OH/NH-terminated β-Si3N4(0001) (6.0 and 6.0 nm⁻², respectively), reaction O-H* + AlMe3 → O-AlMe2* + CH4 (first ligand exchange), 1.50 nm² cell; r2SCAN+rVV10; TS bond length of the new H-C bond: 1.59 Å; TS bond length of the new Al-O bond: 1.93 Å; TS bond length of the scissile O-H bond: 1.12 Å; TS bond length of the scissile Al-C bond: 2.08 Å; lower bound for the imaginary frequency ν‡ at the saddle point: 929 cm⁻¹
low-cristobalite SiO2(101) carrying 4.9 single (Q³) SiOH groups per 100 Å², reaction In-O-H* + InMe3 → In-O-InMe2* + CH4 (next cycle's ligand exchange; following O-H* + InMe3 → O-InMe2* + CH4 and then O-InMe2* + H2O → O-InMe(OH)* + CH4 and then O-InMe(OH)* + H2O → O-In(OH)2* + CH4; the grafted In is bonded to one O and one OH of the surface), 1.63 nm² cell; r2SCAN+rVV10 (remark: the reference surface relaxed to a lower form; the starting fragment isn't quite the equation's); TS bond length of the new H-C bond: 1.59 Å; TS bond length of the new In-O bond: 3.22 Å; TS bond length of the scissile O-H bond: 1.12 Å; TS bond length of the scissile In-C bond: 2.34 Å; lower bound for the imaginary frequency ν‡ at the saddle point: 315 cm⁻¹